Simulation summary

When Ge incorporated on the Sn sublattice in Sn₂YCa (P4/mmm, tetragonal) (1 out of 16) is calculated with r²SCAN, the DOS near EF (about ±0.4 eV) is 0.551 states/eV per atom.
We ran r²SCAN on La4Y2Sb3P (Amm2) and found that its DOS near EF (about ±0.4 eV) is 0.774 states/eV per atom and its ΔH_mix relative to La₂YSb₂ (P4/mbm) and La₂YP₂ (P4/mbm) is 19.44 meV atom⁻¹.
When a neutral O vacancy defect (next to 2 Nb and 1 Ti) in ordered Hf₀.₅Ti₀.₅NbO₄ (C2, monoclinic) (36-atom cell, chemical potentials of the pure elements) is calculated with HSE (remark: doubtful: it includes the strain energy of another functional's geometry), the ΔEf is 4.84 eV.
We ran r²SCAN on AlZnY₂ (Fm3̄m, cubic) and found that its DOS near EF (about ±0.4 eV) is 0.567 states/eV per atom.
We ran AM05 on Ni₂Pd₂PtFe₅ (P4mm, tetragonal) and found that its DOS near EF (about ±0.4 eV) is 0.835 states/eV per atom, its spin polarization near the Fermi level is -52.34 % and its largest on-site spin moment is 2.854 μB.
We ran GGA-PBEsol on Zn incorporated on the Pd sublattice (site 1 of 3) in Ga₃CuPd₄Sr₂ (P4̄m2, tetragonal) (12.5% Zn doping) and found that its DOS near EF (about ±0.4 eV) is 0.461 states/eV per atom.
When As incorporated on the Al sublattice in A15 AlV₃ (1 out of 8) is calculated with r2SCAN+rVV10, the DOS near EF (about ±0.4 eV) is 1.205 states/eV per atom, the spin polarization near the Fermi level is -14.22 %, the net spin magnetisation per cell is 11.55 μB and the largest on-site spin moment is 0.418 μB.
When a (001) film of ReTe₂ (approximately 13 Å thick) is calculated with DFT-LDA, the DOS near EF (about ±0.2 eV) is 0.610 states/eV per atom.
When Cd incorporated on the Cu sublattice in a sheet of CuC₄N₂H₄Cl₂ (1 out of 4) is calculated with r²SCAN, the ionization potential (IP) is 5.94 eV.
We ran MACE-MPA-0 (machine-learned potential) on ScSrAs (I4/mmm, tetragonal) and found that its incompressibility is 32 GPa.
We ran r²SCAN on Pt incorporated on the Pd sublattice (site 1 of 3) in Ga₃Pd₄Ca₂Si (P4̄m2, tetragonal) (12.5% Pt doping) and found that its DOS near EF (about ±0.4 eV) is 0.475 states/eV per atom.
We ran r²SCAN on BaAl2S2Se2 (Cccm) and found that its atomic volume is 27.6 Å^3/atom.